crystal; space group; theory; result
MnHf4N5; I4/m; DFT (r2SCAN); "normalized volume derivative of the magnetic moment, (V/M)(dM/dV) 0.29; incompressibility K 258 GPa"
LaAcCr2O8; I-4m2; hybrid DFT (HSE06); "calculated smallest direct gap 2.22 eV; calculated E_gap with SO coupling 2.22 eV"
LaAu3Ga3; Pmmn; DFT (r2SCAN); "average QTAIM atomic volume of La 21.8 Å³; average QTAIM atomic volume of Au 23.6 Å³; average QTAIM atomic volume of Ga 15.1 Å³"
LaAu2As2; I4/mmm; DFT (r2SCAN); E_form -0.61 eV per atom
AgMoSbO6; P-31c; DFT (r2SCAN); "average QTAIM atomic volume of Ag 18.3 Å³; average QTAIM atomic volume of Mo 8.7 Å³; average QTAIM atomic volume of Sb 9.2 Å³; average QTAIM atomic volume of O 13.8 Å³"
Cr5B3; I4/mcm; DFT (r2SCAN); "G 216 GPa; elastic modulus 526 GPa; Poisson ratio (ν) 0.22; theoretical density 6.73 g/cm³; incompressibility K 311 GPa; universal elastic anisotropy (AU) 0.03"
ScNiPtAl; F-43m; DFT (r2SCAN); E_form -0.93 eV per atom
K2RuF8; C2/m; DFT (r2SCAN); atomic volume 17.8 Å³ per atom